Calculated properties

compound; space group; case; functional; remark; result
TaWS₂Se₂; P3m1; yttrium incorporated on the tantalum sublattice (Y(Ta)) (next to 3 S and 3 Se), 1 of 6 replaced; optB88-vdW; doubtful: it includes the strain energy of another functional's geometry; substitution energy E_sub 0.0 eV
B₂NP; R3m; (11-20) slab, slab thickness = 10.2 Å; GGA-PBE; -; γ_surf 0.4 J/m2
TiNbAlC; P-6m2; (11-20) slab, slab thickness = 7.6 Å; GGA-PBE; -; near-Fermi-level density of states (DOS, window half-width ≈ 0.2 eV) 0.586 states/eV per atom
YRu2Si2; I4/mmm; Hf substituting for Y, 1 in 5; PET-OMat-S (machine-learned potential); -; substitution energy E_sub 1.1 eV